Calculated properties

| formula | system | functional | remark | result |
|---|---|---|---|---|
| H3PO4-induced Zr–O bond scission in Zr(OH)3-OSi(OH)3 (a cluster representing zirconium silicate) in water | 3 additional explicit water molecules, 1 M etchant, pathway in which the metal first binds the incoming group | LC-ωPBE-D3(BJ)/SMD//B3LYP-D4 | this method missed its lab check; in ωB97M-V/SMD it lies below a neighboring minimum, so is no barrier from that side; includes the metal's uptake of water; the metal may hold too few waters; forms with a further bridge, which can be much lower, were left out | Gibbs energy of the second transition state relative to the separated reactants (2 H transfers, 25 °C) -50.3 kJ/mol |
| HfNBr* → HfN* + Br* on the Hf/N-terminated HfN(100) surface | - | RPBE//rev-vdW-DF2 | the program warned about an electronic state | activation barrier from the adsorbed reactant 0.52 eV |
| anatase TiO2 with 1 Pb for Ti and 1 O vacancy in 8 formula units | lowest arrangement found, stress-free, space group Cm, the ideal anatase cell's axes a ≤ b | PBEsol | the same calculation in r2SCAN+rVV10 missed its lab check; the anatase cell is partly reconstructed; the cell is polar, so this may be a frozen ferroelectric's response | soft-mode frequency along a 157 cm-1; soft-mode frequency along b 49 cm-1; soft-mode frequency along c 49 cm-1; soft-mode share of the ionic permittivity along a 0.32; soft-mode share of the ionic permittivity along b 0.14; soft-mode share of the ionic permittivity along c 0.13 |
| amorphous InGaZnO4 | O atom (bonded to 3 In and 1 Ga; 2.86 Å from the defect) at interstitial H (charge +1; as a hydroxyl; nearest metals Ga at 2.5 Å, Zn at 2.5 Å, Zn at 2.7 Å, Ga at 2.8 Å and Ga at 3.0 Å) | r2SCAN | not checked against measurements; a learned potential made the glass; includes a lasting rearrangement of the glass; without the cell's charged background, about 0.2 eV higher per unit of positive charge; with the core hole its sign may differ | initial-state O 1s binding-energy shift (relative to its element's mean in the defect-free film) 0.06 eV; initial-state O 1s binding-energy shift (relative to the same atom without the defect) -0.01 eV |
| Ta_Pt in Pt(111) (site depth 2.3 Å) | - | r²SCAN+rVV10 on rescaled rev-vdW-DF2 geometries | the same calculation in rev-vdW-DF2 missed its lab check on pure metals | substitution energy (Ta taken from solid Ta, Pt returned to solid Pt) -4.16 eV; segregation energy (from the like site 4.6 Å deep, negative if this site is favored) -0.32 eV |
| gaseous Co(CO)3 | name: tricarbonylcobalt | ωB97M-V//ωB97X-D3(BJ) | - | Co 3d share of the orbital emptied by vertical ionization 60 %; C 2p share of the orbital emptied by vertical ionization 20 %; O 2p share of the orbital emptied by vertical ionization 13 %; root-mean-square radius of the orbital emptied by vertical ionization 1.5 Å |
| β-Si3N4 | phosphorus at the nitrogen position, charge -1, spin 1/2, on the N site with 3 Si at a mean 1.74 Å, about C1 symmetry, nucleus: Si with 3 N at 1.75 to 1.76 Å, 1 P at 2.18 Å and 1 Si at 2.45 Å, with the most spin | HSE06 | this charge is never the stable one; the isotropic part lacks core polarization | isotropic ²⁹Si hyperfine coupling a -272 MHz; axial ²⁹Si hyperfine coupling b (A∥ = a + 2b) -34.1 MHz |
| clean TiN(100) surface | reaction MoCl5 → MoCl4* + Cl* at a full inhibitor layer of CF3COOH (bound by CF3COOH → C2O2F3* + ½ H2; 5.6 per nm²), less one molecule per cell,, supercell area of 1.78 nm² | r²SCAN+rVV10 | - | reacting Mo-Cl distance at the transition state 3.10 Å; reacting Cl-Ti distance at the transition state 2.33 Å |
| gaseous Zn(NHMe)2⁻ | doublet, anion of: bis(methylamido)zinc | ωB97X-D3(BJ) | the ion is at best metastable | Zn-N distance (center to ligand) 1.927 Å; N-Zn-N angle 121 degrees |
| amorphous SiO2 surface bearing 4.1 OH groups per nm² | reaction [C2H3O2]* + MoO2Br2 → Br* + [C2H3O2]MoO2Br at a full inhibitor layer of acetic acid (bound by AcOH + OH* → C2H3O2* + H2O; 3.4 per nm²), A = 1.45 nm², P = 10 Pa | transition-state theory on r²SCAN+rVV10 | not checked against measurements; a higher saddle may lie on the way; an unconfirmed saddle; one patch of a glass that a learned potential made; the slab has a lower form; with estimated vibrations | log10 of the prefactor of the reaction from the adsorbed state in s⁻¹ (400 °C) 13.2; log10 of the rate constant of the reaction from the adsorbed state in s⁻¹ (400 °C) -0.3 |
| amorphous In-Ga-Zn-O (In:Ga:Zn = 1:2:1) | O atom (neighbours Ga at 1.87 Å (which has 4 O), Ga at 1.93 Å (3 O), Zn at 1.96 Å (4 O), In at 2.64 Å (5 O); 2.91 Å from the defect) at an O vacancy (charge +1; the missing O was bonded to 1 In and 2 Ga; nearest metals Ga at 1.8 Å, Ga at 2.3 Å, In at 3.3 Å, In at 3.3 Å and Ga at 3.5 Å) | r2SCAN | not checked against measurements; a learned potential made the glass; this form is never the stable one in HSE06 | isotropic ¹⁷O hyperfine coupling -78.0 MHz; principal ¹⁷O hyperfine value (smallest in size) -68.0 MHz; principal ¹⁷O hyperfine value (middle in size) -68.0 MHz; principal ¹⁷O hyperfine value (largest in size) -99.0 MHz |
| the reaction CHC* → C2* + H* on Al-terminated Al3Ta(110) | - | harmonic transition-state theory on r²SCAN+rVV10//rev-vdW-DF2 | the same calculation in rev-vdW-DF2 missed its lab check on barriers | log10 of the forward rate constant in s⁻¹ (200 °C) 3.4; log10 of the forward rate constant in s⁻¹ (300 °C) 5.2; log10 of the forward rate constant in s⁻¹ (400 °C) 6.4; log10 of the backward rate constant in s⁻¹ (300 °C, per site at unit coverages) 11.7 |